{"formula": "bare TiN(100)", "case": "reaction MoCl5 → MoCl4* + Cl* at a full inhibitor layer of methanethiol (bound by MeSH → CH3S* + ½ H2; 6.2 per nm²), less one molecule per cell,, 1.78 nm² cell", "xc": "r²SCAN+rVV10", "remark": "not checked against measurements; the top may be a constrained point on the way into the layer", "transition-state energy relative to the separated reactants [eV]": -1.51, "ΔE‡ shift of the TS level by the inhibitor (inhibited − uninhibited, best site on each) [eV]": 4.12}
{"formula": "gas-phase reaction SnCl4(C2H4) → SnCl4 + C2H4", "xc": "CCSD(T)//PBE0-D3(BJ)", "remark": "not checked against measurements; a ligand is only loosely held", "BDE at 298 K [kJ/mol]": 8.4}